Computed values

oxygen vacancy near the a-HfO2/a-InGaZnO4 interface, site with 1 Ga, 2 In and 1 Zn neighbors in amorphous InGaZnO4, 2.4 Å away from interface 1, electron chemical potential at the a-InGaZnO4 VBM, with respect to O2 molecules by r2SCAN (remark: one site in one model; includes a wider rearrangement of the stack; not converged with the cell's size; a lower structure may be missing; not checked against measurements) -> E_f (q = +2) -0.52 eV
Cl on O's site in amorphous InGaZnO4, at an O site originally bonded to Ga at 1.83 Å, In at 2.11 Å, In at 2.18 Å, In at 2.27 Å, Fermi level at the conduction band minimum, against ½Cl2 and ½O2 by DD-PBE0 (remark: a learned potential made the glass; not checked against measurements; one site in one model; a lower form of another sort isn't counted) -> E_f (q = +1) 3.42 eV
BN adsorbate on Ru/Si-terminated RuSi(110) in the CsCl structure by RPBE//rev-vdW-DF2 (remark: the same calculation in rev-vdW-DF2 missed its lab check; the surface itself rearranges) -> formation energy taking BH3(g), NH3(g) and H2(g) as reference states 0.36 eV
CH adsorbed on (111)-oriented, Al/Sc-terminated Al3Sc after prior adsorption of 13.8 N atoms per nm², simulation cell of 1.16 nm² in the surface plane by rev-vdW-DF2 (remark: this method missed its lab check on clean surfaces; the surface itself rearranges; the layer rearranges into a higher form than its reference, and a lower one may exist; an adsorbed state may be short-lived; the layer has a lower arrangement that the search missed; the layer is metastable) -> formation energy relative to CH4(g) and H2(g) 0.86 eV, E_ads − E_ads(clean surface), positive if weaker -0.44 eV